At the DFT (r2SCAN) level, Re on W's site next to a vacancy of Se in 2H-WSe2 (space group P63/mmc) (2H polytype, at the measured lattice, charge +1, atom: Re with 5 Se at 2.47 to 2.51 Å and 2 W at 3.07 Å, part of the defect) shows a Re Bader charge q (ground state) of 0.41 e.
According to DFT (r2SCAN), Re migration by the interstitial mechanism in TaN (space group P-6m2) has a Bader charge of Re in the lowest-energy configuration of -0.24 e, a magnetic moment of Re in the lowest-energy state of 0 μB, a ΔV_rel (ground state) of 26.1 Å³, a d_min(Re-N) in the lowest-energy configuration of 1.84 Å and a d_min(Re-Ta) in the lowest-energy configuration of 2.36 Å.
According to DFT (r2SCAN), Re diffusing by the vacancy mechanism in titanium disilicide (space group No. 63) (on the Ti site, paired with a V_Ti, axes a < c < b) has a Bader charge of Re in the lowest-energy configuration of -0.45 e, a magnetic moment of Re in the lowest-energy state of 0 μB, a ΔV_rel (ground state) of -8.9 Å³ and a d_min(Re-Si) in the lowest-energy configuration of 2.57 Å.